First-principles data

Formula & Space group & Theory & Remark & Mixing enthalpy with respect to P3̄m1 PbI₂ and P3̄m1 SnI₂ [meV/atom] \\
\hline
SnPbI4 & P2/m & HSE06+D3(BJ) & doubtful: it includes the strain energy of another functional's geometry & 0.476 \\